compound	system	functional	remark	result
(101)-oriented α-cristobalite SiO$_2$ with a single-silanol surface concentration of 4.9 × 10¹⁴ cm⁻²	C atom (in C6H16MoN3; bonded to 3 H and C; one of 3 alike) of the adsorbed product of the step O-Mo(NtBu)2(NMe2)* → O-Mo(NtBu)(NMe2)(NH)* + Me2C=CH2 (earlier: Mo(NtBu)2(NMe2)2 binds at O-H and loses NMe2 as HNMe2), θ = 0.61 nm⁻²	HSE06 ΔSCF on r²SCAN+rVV10 geometries	not checked against measurements; the product may have lower forms	core-level C 1s binding-energy shift (relative to C bonded to 3 H and C in gaseous Mo(NtBu)2(NMe2)2) 0.45 eV
Ru(0001), with a quarter layer of O in hcp hollows (2×2)	C atom (in C9H9O3Ru; bonded to 3 C and Ru; one of 2 alike) of the adsorbed product of the step Ru(dmbd)(CO)3 → C9H9O3Ru* + H* (Ru(dmbd)(CO)3 dissociates at a C-H bond of one of the diene's methyls; dmbd = 2,3-dimethylbutadiene), coverage 0.99 per nm²	r²SCAN ΔSCF on r²SCAN+rVV10 geometries	not checked against measurements; the product may have lower forms	core-level C 1s binding-energy shift (relative to C bonded to 3 C and Ru in gaseous Ru(dmbd)(CO)3, after adding the adsorbate-free surface's work function) -1.12 eV; initial-state part of the C 1s shift (relative to C bonded to 3 C and Ru in gaseous Ru(dmbd)(CO)3, after adding the adsorbate-free surface's work function) 1.10 eV; final-state (screening) part of the C 1s shift (relative to C bonded to 3 C and Ru in gaseous Ru(dmbd)(CO)3, after adding the adsorbate-free surface's work function) -2.22 eV